First-principles data

r²SCAN run on LaFe2Ge2 (space group I4/mmm, No. 139) finished: atomic volume = 18.3 Å^3/atom
r²SCAN run on BaMgF4 (space group Cmc21) finished: crystallographic density D_x = 4.54 g/cc, decomposition energy (negative if stable) = 4 meV/atom, cohesive energy (E_coh) = 5.23 eV atom⁻¹ [measured: density = 4.5 g/cm³]
r²SCAN run on Zr2CuGe2 (space group C2/m), neutral Zr vacancy finished: net moment change per monovacancy (ΔM_vac) = 0.00 Bohr magnetons
DD-r2SCANH with spin-orbit coupling run on KGe3As3 (space group Pnma, No. 62) finished: energy by which the lowest direct gap exceeds the band gap with the DD-r2SCANH functional = 0.04 eV
r²SCAN run on cadmium orthophosphate (space group P21/c, No. 14), (011) facet finished: ionization potential = 6.99 eV
PBEsol+U+V run on Dy3CrO6 (space group R-3), element: Cr finished: mean linear-response U = 6.51 eV, average intersite interaction V with the ligands from linear-response theory = 0.91 eV, d-orbital contribution to the valence band maximum from PBEsol+U+V = 8 %
r²SCAN run on In32As32F (space group R3m, No. 160), spin-paired calculation finished: atomic volume = 23.2 Å^3/atom
HSE run on Al5As3Se3 (space group Pmm2, No. 25) finished: computed band-gap energy = 2.03 eV
HSE run on AgGa16Sn7O32 (space group Cm) finished: computed band-gap energy = 1.40 eV
r2SCAN+U run on NiMnF6 (space group R-3, No. 148) finished: heat of formation = -2.46 eV atom⁻¹
r2SCAN+rVV10 run on RbPbI3 (space group Pnma) finished: atomic volume = 42.6 Å^3/atom
r2SCAN+rVV10 run on CdGeBi2 (space group I-42d, No. 122) finished: crystallographic density D_x = 7.32 g/cc, decomposition energy (negative if stable) = 167 meV/atom, cohesive energy (E_coh) = 2.45 eV atom⁻¹, DOS at E_F = 0.07 per eV per atom
r²SCAN run on Ba2MoN3 (space group Cmce, No. 64) finished: heat of formation = -1.00 eV atom⁻¹
the study of a defect (r2SCAN, along one configuration coordinate) run on monoclinic Cu2SiS3, iron at the silicon position (Fe_Si) finished: FWHM of the defect emission band at 300 K = 0.17 eV
r2SCAN+rVV10 run on Hf4AlP (space group I422, No. 97), (111) facet finished: vacuum work function = 3.98 eV
r2SCAN+rVV10 run on CeAuSb2 (space group P4/nmm, No. 129) finished: atomic volume = 24.9 Å^3/atom
r²SCAN run on Hf2O (space group Pnnm, No. 58), (201) facet finished: specific surface energy = 2.15 J m⁻²
r²SCAN run on Li2Ta4O11 (space group R-3c, No. 167) finished: total magnetic moment per atom = 0.00 μ_B/atom
r²SCAN run on B33 nickel titanium (space group Cmcm, No. 63) finished: elongation of the equilibrium morphology = 1.14, particle flatness (Wulff model) = 1.002, largest {hkl} Wulff area fraction = 34 %, weighted surface energy of the Wulff shape = 2.15 J m⁻², energy of formation for a particle 5 nanometres in size = -0.168 eV atom⁻¹, sphericity Ψ of the equilibrium particle shape = 0.94
r2SCANh run on molybdenum sesquioxide (space group R-3c, No. 167) finished: heat of formation = -1.86 eV atom⁻¹
RPBE run on MnNi3Ge2 (space group P21/m, No. 11), (100) facet, slab: large finished: DFT-RPBE adsorption energy E_ads of H = 0.30 eV, DFT-RPBE adsorption energy E_ads of Cl = -0.41 eV, difference in energy of adsorption (H minus Cl) at the GGA-RPBE level = 0.72 eV
r²SCAN run on Ta3Ge2 (space group P4/mbm) finished: total magnetic moment per atom = 0.00 μ_B/atom
r²SCAN run on In17Al6O33(BO3) (space group P1, No. 1) finished: total magnetic moment per atom = 0.00 μ_B/atom
r²SCAN run on CuMg2GaSe4 (space group Pmn21, No. 31) finished: electronic dielectric permittivity ε_el (r2SCAN meta-GGA) = 5.98